Computed values

Q: What does PBEsol give for VNi5 (space group P4/mmm)?
A: The formation energy is -0.07 eV/atom.

Task: estimate the r²SCAN+D3(BJ) result for HfZr2S6 (space group P-31m) (remark: without LO-TO splitting).
Answer: highest zone-center phonon 329 cm-1

Q: What does DSH give for SnHfF6 (space group Fm-3m)?
A: The calculated band gap is 8.17 eV.

Q: What does PET-OMat-S (machine-learned potential) give for SnSiC (space group Imm2)?
A: The bulk modulus is 100 GPa.

Q: What does HSE06 give for Li2Tl2STe3 (space group C2) (-1% biaxial strain in the (001) plane)?
A: The calculated band gap is 1.35 eV.

Q: What does HSE06 give for ScRh3 (space group P6_3/mmc)?
A: The elastic constant C33 is 400.6 GPa, the elastic constant C44 is 74.78 GPa, the Poisson's ratio (Hill average) is 0.298, the longitudinal speed of sound in a polycrystal is 5.787 km/s, the transverse speed of sound in a polycrystal is 3.106 km/s and the elastic Debye temperature is 421.4 K.

Q: What does PBEsol give for Pt2Si3 (space group P6_3/mmc)?
A: The calculated band gap is 0.00 eV.

Q: What does PBEsol give for CaLaAuCu (space group Amm2) (remark: without LO-TO splitting)?
A: The highest zone-center phonon is 191 cm-1.

Task: estimate the optB88-vdW result for FeGa2S4 (space group P-42m) (remark: not the ground state).
Answer: magnetic moment 0.57 μB/atom

Q: What does MS0 give for Li7Zn (space group Fm-3m)?
A: The calculated band gap is 0.00 eV.

Task: estimate the PBEsol result for YAlF6 (space group Fm-3m).
Answer: lowest optical phonon at the zone centre (negative if imaginary) 16.11 cm⁻¹, mean electronic relative permittivity 1.975, long-wavelength refractive index (mean over directions) 1.405 and birefringence (extraordinary less ordinary index) 0.000

Task: estimate the LDA result for Ag3PdNi (space group P2/m) (at 16 GPa).
Answer: magnetic moment 0.00 μB/atom